When Cs$_{2}$SrF$_{4}$ [I4/mmm] is calculated with r2SCAN0, the total magnetic moment per atom is 0.00 μ_B/atom.